Within HISS, an O vacancy near the SiO₂ interface on the polar faces of 4H-SiC (model 3) (0.6 Å into the amorphous SiO2 from interface 2, the C face, (000-1), of 4H-SiC against SiO2, at a site bonded to 1 C + 1 Si) (remark: one site in one model; one charge is only metastable; not converged with the cell's size; the same calculation in HSE06 missed its lab check) is found to have a position of the +2/+1 charge transition level relative to the valence-band maximum of 4H-SiC of -0.32 eV, a position of the +2/0 charge transition level relative to the valence-band maximum of 4H-SiC of -0.88 eV and a position of the +1/0 charge transition level relative to the valence-band maximum of 4H-SiC of -1.44 eV.